Relaxed structures from a DFT study of these cases:
- cleavage on the (100) plane of CdTe (F-43m)
- the (100) surface of CdTe (F-43m)

They can include metastable forms, forms that only their symmetry keeps from distorting, and reference structures, such as a clean host or a free molecule. Many lattices were held, and may come from another functional. Learned potentials proposed many of the starting structures, and made any amorphous part.

A slab (6 Cd and 6 Te atoms), relaxed in r2SCAN with the first 4 atoms held:
12
Lattice="4.6341 0 0 0 4.6341 0 0 0 30.5" pbc="T T F"
Cd 2.317 2.317 12.804
Te 0 2.317 14.442
Cd 0 0 16.08
Te 2.317 0 17.719
Cd 2.317 2.317 6.163
Te 0 2.317 7.812
Cd 0 0 9.524
Te 2.317 0 11.127
Cd 2.317 2.317 19.399
Te 0 2.317 20.985
Cd 0 0 22.7
Te 2.317 0 24.27

A slab (6 Cd and 6 Te atoms, net moment 1.5 μB), relaxed in r2SCAN with the first 4 atoms held:
12
Lattice="4.6341 0 0 0 4.6341 0 0 0 30.5" pbc="T T F"
Cd 2.317 2.317 12.804
Te 0 2.317 14.442
Cd 0 0 16.08
Te 2.317 0 17.719
Cd 2.317 2.317 6.169
Te 0 2.317 7.831
Cd 0 0 9.528
Te 2.317 0 11.128
Cd 2.317 2.317 19.4
Te 0 2.317 20.993
Cd 0 0 22.708
Te 2.317 0 24.295

A slab (6 Cd and 6 Te atoms, net moment 0.8 μB), relaxed in r2SCAN with the first 4 atoms held:
12
Lattice="4.6341 0 0 0 4.6341 0 0 0 30.5" pbc="T T F"
Cd 2.318 2.317 12.804
Te 0.001 2.317 14.442
Cd 0.001 0 16.08
Te 2.318 0 17.719
Cd 2.318 4.183 7.423
Te 0.001 2.281 7.572
Cd 0.001 0.042 9.476
Te 2.318 4.633 11.114
Cd 2.318 2.319 19.415
Te 0.001 2.313 20.995
Cd 0.001 4.625 22.701
Te 2.318 0.09 24.292

A slab (12 Cd and 12 Te atoms, net moment 1.8 μB), relaxed in r2SCAN with the first 8 atoms held:
24
Lattice="4.6341 -4.6341 0 4.6341 4.6341 0 0 0 30.5" pbc="T T F"
Cd 2.317 -2.317 12.804
Cd 2.317 2.317 12.804
Te 4.634 -2.317 14.442
Te 4.634 2.317 14.442
Cd 0 0 16.08
Cd 4.634 0 16.08
Te 2.317 0 17.719
Te 6.951 0 17.719
Cd 2.317 -0.365 7.411
Cd 6.951 -0.365 7.411
Te 4.634 -2.355 7.566
Te 4.634 2.279 7.566
Cd 4.634 -4.602 9.467
Cd 4.634 0.032 9.467
Te 2.317 -0.001 11.122
Te 6.951 -0.001 11.122
Cd 2.317 -2.317 19.402
Cd 2.317 2.317 19.402
Te 4.634 -2.317 20.991
Te 4.634 2.317 20.991
Cd 4.634 -4.632 22.686
Cd 4.634 0.002 22.686
Te 2.317 -0.032 24.286
Te 6.951 -0.032 24.286

A slab (12 Cd and 12 Te atoms, net moment 1.7 μB), relaxed in r2SCAN with the first 8 atoms held:
24
Lattice="0 4.6341 0 -9.2681 0 0 0 0 30.5" pbc="T T F"
Cd -6.951 2.317 12.804
Cd -2.317 2.317 12.804
Te -4.634 2.317 14.442
Te 0 2.317 14.442
Cd -4.634 0 16.08
Cd 0 0 16.08
Te -6.951 0 17.719
Te -2.317 0 17.719
Cd -6.951 4.171 7.425
Cd -2.317 4.171 7.425
Te -4.634 2.278 7.568
Te 0 2.278 7.568
Cd -4.634 0.045 9.47
Cd 0 0.045 9.47
Te -6.951 0 11.111
Te -2.317 0 11.111
Cd -6.951 2.317 19.415
Cd -2.317 2.317 19.415
Te -4.634 2.319 20.994
Te 0 2.319 20.994
Cd -4.634 0.003 22.7
Cd 0 0.003 22.7
Te -6.951 4.628 24.293
Te -2.317 4.628 24.293

A slab (12 Cd and 12 Te atoms), relaxed in r2SCAN with the first 6 atoms held:
24
Lattice="0 4.6341 0 -9.2681 0 0 0 0 32.2" pbc="T T F"
Te -4.634 2.317 14.442
Te 0 2.317 14.442
Cd -4.634 0 16.08
Cd 0 0 16.08
Te -6.951 0 17.719
Te -2.317 0 17.719
Cd -6.951 2.312 7.833
Te -4.314 2.314 7.799
Te -0.321 2.313 7.802
Cd -4.524 4.631 9.484
Cd -0.11 4.631 9.487
Te -6.95 0.001 11.071
Te -2.318 0.002 11.244
Cd -6.952 2.319 12.762
Cd -2.317 2.321 12.833
Cd -6.94 2.286 19.365
Cd -2.345 2.281 19.367
Te -4.634 3.157 20.864
Te -0.005 2.306 21.039
Cd -0.013 4.63 22.824
Cd -6.275 2.268 23.041
Cd -3.038 2.354 23.097
Te -2.328 0.062 24.427
Te -6.946 4.615 24.397

A slab (12 Cd and 12 Te atoms, net moment 1.7 μB), relaxed in r2SCAN with the first 8 atoms held:
24
Lattice="4.6341 0 0 0 9.2681 0 0 0 30.5" pbc="T T F"
Cd 2.317 2.317 12.804
Cd 2.317 6.951 12.804
Te 0 2.317 14.442
Te 0 6.951 14.442
Cd 0 0 16.08
Cd 0 4.634 16.08
Te 2.317 0 17.719
Te 2.317 4.634 17.719
Cd 2.317 4.119 7.453
Cd 2.317 8.753 7.453
Te 0 2.278 7.57
Te 0 6.912 7.57
Cd 0 0.052 9.472
Cd 0 4.686 9.472
Te 2.317 4.633 11.111
Te 2.317 9.267 11.111
Cd 2.317 2.316 19.416
Cd 2.317 6.951 19.416
Te 0 2.314 20.993
Te 0 6.948 20.993
Cd 0 4.632 22.703
Cd 0 9.266 22.703
Te 2.317 4.616 24.296
Te 2.317 9.25 24.296

A slab (12 Cd and 12 Te atoms), relaxed in r2SCAN with the first 8 atoms held:
24
Lattice="4.6341 0 0 0 9.2681 0 0 0 30.5" pbc="T T F"
Cd 2.317 2.317 12.804
Cd 2.317 6.951 12.804
Te 0 2.317 14.442
Te 0 6.951 14.442
Cd 0 0 16.08
Cd 0 4.634 16.08
Te 2.317 0 17.719
Te 2.317 4.634 17.719
Cd 2.306 3.311 6.621
Cd 2.326 5.963 6.623
Te 4.626 2.221 7.853
Te 0.007 7.048 7.859
Cd 4.633 4.632 9.453
Cd 0.001 0.003 9.594
Te 2.316 4.633 11.135
Te 2.317 0.001 11.199
Cd 2.319 2.317 19.245
Cd 2.316 6.95 19.481
Te 0.002 2.314 20.756
Te 4.634 6.95 21.268
Cd 4.633 0.241 22.64
Cd 0 4.389 22.639
Te 2.317 0.916 24.255
Te 2.318 3.716 24.254

A slab (12 Cd and 12 Te atoms), relaxed in r2SCAN with the first 6 atoms held:
24
Lattice="4.6341 -4.6341 0 4.6341 4.6341 0 0 0 32.2" pbc="T T F"
Te 4.634 -2.317 14.442
Te 4.634 2.317 14.442
Cd 0 0 16.08
Cd 4.634 0 16.08
Te 2.317 0 17.718
Te 6.951 0 17.718
Cd 6.952 -2.315 7.727
Te 4.318 -2.315 7.817
Te 4.952 2.318 7.819
Cd 4.63 -4.631 9.502
Cd 4.631 0.003 9.504
Te 2.314 0.023 11.164
Te 6.949 -0.023 11.164
Cd 2.317 -2.318 12.787
Cd 2.318 2.315 12.817
Cd 2.317 -2.317 19.343
Cd 2.32 2.316 19.372
Te 4.613 -2.315 20.995
Te 4.656 2.319 20.997
Cd 4.631 -4.63 22.655
Cd 4.63 0 22.657
Te 6.949 -0.318 24.341
Te 2.314 0.315 24.341
Cd 6.944 2.316 24.436
